First-principles data

Calculations on rutile TiO2 with 2 La for Ti and 1 O vacancy in 8 formula units (lowest arrangement found, (001) film at 0% biaxial strain, space group P1, the ideal rutile cell's axes a ≤ b) with PBEsol on r2SCAN+rVV10 geometries (remark: not checked against measurements; the rutile cell is partly reconstructed) yield an a-axis Born effective charge averaged over the Ti atoms of 4.70 e, a site-averaged b-axis Born effective charge of titanium of 4.81 e, an average Born effective charge of Ti along the c axis of 5.52 e, an a-axis Born effective charge averaged over the La atoms of 4.20 e, a site-averaged b-axis Born effective charge of lanthanum of 4.40 e and an average Born effective charge of La along the c axis of 4.65 e.
Calculations on rutile-phase TiO2 containing 2 Ga and 2 Sb in place of Ti atoms per 8 formula units (lowest arrangement found, stress-free, space group Cmmm, the ideal rutile cell's axes a ≤ b) with PBEsol on r2SCAN+rVV10 geometries (remark: not checked against measurements) yield an a-axis Born effective charge averaged over the Ti atoms of 4.92 e, a site-averaged b-axis Born effective charge of titanium of 4.92 e, an average Born effective charge of Ti along the c axis of 7.41 e, an a-axis Born effective charge averaged over the Ga atoms of 4.00 e, a site-averaged b-axis Born effective charge of gallium of 4.00 e and an average Born effective charge of Ga along the c axis of 3.59 e.